DFT results

formula; space group; case; method; remark; result
InAlN2; Pna21; N on In's site; r²SCAN with HSE06 band edges; -; full width at half maximum of the emission band at 300 K for hole capture at charge +1 0.50 eV
C10H18Cu2N4O10; P-1, triclinic; (01-1) facet, outermost layer H, subsurface H, half a plane of H and N; r²SCAN+rVV10; -; mean in-plane tensile surface stress -0.1 N/m
Sn2O3; R-3; (0001) surface, ending in Sn over 3 O; r²SCAN+rVV10; -; outward displacement of the outermost Sn atoms relative to the slab centre 0.01 Å
C2DyKO6; C2/c, monoclinic; (110) facet, outermost layer O, subsurface K, from the bulk band edges; r2SCAN; 4f levels left out; electron affinity 2.14 eV
Br2FIn; Immm, orthorhombic; -; r²SCAN+rVV10; -; calculated band gap energy E_g of the free-standing monolayer 3.45 eV
Cu2SiTe3; Cc; Si on Cu's site, site 4a at 0.01 0.25 0.5, in the growth that favours it most; r²SCAN+rVV10 with HSE06 band edges; -; formation energy with the Fermi level at midgap 2.15 eV
4H-SiC; P63mc; Cr on Si's site, site 2b at 1/3 2/3 0.25; HSE06; -; "ZPL for capture of a valence-band hole (initial charge state -1) 2.38 eV; Franck-Condon shift d_FC for capture of a hole by a center of charge -1 0.38 eV; mean phonon energy ħω for hole capture at q = -1 90 meV; S (Huang–Rhys, lower bound) for h⁺ capture at q = -1 4.2; classical hole capture barrier (q = -1) 2.67 eV; peak emission energy E_em for hole capture at charge -1 (if radiative) 2.01 eV"
InSbS4; P2/m; (001) surface, ending in 2 S over InSb, from the bulk band edges; HSE06; -; valence band maximum below the vacuum level 6.93 eV
BaFNSr; R3m, rhombohedral; (11-20) facet, outermost layer BaFNSr, subsurface BaFNSr, from the bulk band edges; HSE06; -; electron affinity -0.38 eV
N3O9Y; P21/c, monoclinic; (101) facet, outermost layer half a plane of O, subsurface half a plane of N2O4, YO, half a plane of O and NO; r²SCAN+rVV10; -; "filled surface-state position with respect to the VB maximum 0.65 eV; mean in-plane tensile surface stress 0.1 N/m"
diamond cubic Si; Fd-3m; Zn on Si's site next to interstitial Co; r2SCAN; -; "E_b for (Zn_Si-Co_i)^{+} from Zn_Si^{0} + Co_i^{+} (> 0 is attractive) 0.84 eV; E_b for (Zn_Si-Co_i)^{0} from Zn_Si^{-} + Co_i^{+} (> 0 is attractive) 1.08 eV; E_b for (Zn_Si-Co_i)^{-} from Zn_Si^{2-} + Co_i^{+} (> 0 is attractive) 1.30 eV"
EuSi6; Cmcm, orthorhombic; (001) facet, outermost layer Si, subsurface Si and Si and, on the other side, outermost layer Eu, subsurface Si; r2SCAN; -; "average surface formation energy 0.92 J m⁻²; mean surface stress (f_xx + f_yy)/2 (tension positive) 1.9 N/m"